DFT results

Within rev-vdW-DF2, the reaction Ir(EtCp)* + O* → Ir* + cyclo[C(CH2CH3)(O)CHCHCHCH]* on Ir(211) (remark: the saddle is only one stage's, and another may be higher; DFT didn't follow the whole path) is found to have a r(Ir···C) of the scissile bond in the transition structure of 2.44 Å, a d$_{TS}$(C-O), forming bond of 1.47 Å, a magnitude of the TS imaginary frequency with the slab atoms held fixed of 116 1/cm, a net charge on the adsorbate at the saddle point (Bader partitioning) of -0.73 e and a ZPVE correction to the forward barrier height of -0.05 eV. N$_2$ adsorbed on the Al/Ni termination of NiAl(110) was studied in rev-vdW-DF2 (remark: this method missed its lab check), where its chemisorption or physisorption energy (negative if bound) equals -0.16 eV and its formation energy ΔE$_f$ with respect to gaseous NH$_3$ and H$_2$ equals 1.53 eV.